Computed values

At the DFT-r2SCAN level, orthorhombic MgNiSnO4 (Imma, #74) shows a bulk modulus of 159 GPa.
When Tl (hcp, P63/mmc) is measured, the bulk modulus is 35.92 GPa. According to DFT-r2SCAN, hcp Tl (NSP calculation) has a bulk modulus of 32 GPa.
At the DFT-r2SCAN level, monoclinic Mg2AsF (P2_1/m, #11) shows a bulk modulus of 41 GPa.
At the DFT-r2SCAN level, cubic AlTa7N8 (Fm-3m, #225) shows a bulk modulus of 338 GPa.